Computed values

Task: estimate the r²SCAN result for Mg2SeS in R-3m (temperature: 300).
Answer: lattice thermal conductivity along c at 300 K by the Boltzmann equation in r2SCAN 5.41 W/(m K)

Task: estimate the r²SCAN result for CdCu2S2Se2Si in Pmn21 (temperature: 300).
Answer: lattice thermal conductivity along c at 300 K by the Boltzmann equation in r2SCAN 3.20 W/(m K)

Task: estimate the r²SCAN result for Hf3O8Sn in P1 (temperature: 300).
Answer: lattice thermal conductivity along c at 300 K by the Boltzmann equation in r2SCAN 6.10 W/(m K)

Task: estimate the r²SCAN result for Be3Se4Zn in I-42m (temperature: 300).
Answer: lattice thermal conductivity along c at 300 K by the Boltzmann equation in r2SCAN 25.34 W/(m K)

Task: estimate the r²SCAN result for AsGePZn in Cc (temperature: 300).
Answer: lattice thermal conductivity along c at 300 K by the Boltzmann equation in r2SCAN 22.47 W/(m K)

Q: What does r²SCAN give for Ge3Mg2O8 in C2/m (temperature: 300)?
A: The lattice thermal conductivity along c at 300 K by the Boltzmann equation in r2SCAN is 19.70 W/(m K).

Q: What does r²SCAN give for O4ThTi in I41/a (temperature: 300)?
A: The lattice thermal conductivity along c at 300 K by the Boltzmann equation in r2SCAN is 5.42 W/(m K).

Task: estimate the r²SCAN result for Cu2ZnSiTe4 in I-4 (temperature: 300).
Answer: lattice thermal conductivity along c at 300 K by the Boltzmann equation in r2SCAN 7.82 W/(m K)

Q: What does r²SCAN give for Li7O6Ta in P1 (temperature: 300)?
A: The lattice thermal conductivity along c at 300 K by the Boltzmann equation in r2SCAN is 3.42 W/(m K).

Task: estimate the r²SCAN result for Hg2MgTe3 in Imm2 (temperature: 300).
Answer: lattice thermal conductivity along c at 300 K by the Boltzmann equation in r2SCAN 0.79 W/(m K)

Task: estimate the r²SCAN result for AsInSeZn in Pmn21 (temperature: 300).
Answer: lattice thermal conductivity along c at 300 K by the Boltzmann equation in r2SCAN 9.25 W/(m K)

Task: estimate the r²SCAN result for CaO6SnTi2 in Pmc21 (temperature: 300).
Answer: lattice thermal conductivity along c at 300 K by the Boltzmann equation in r2SCAN 2.38 W/(m K)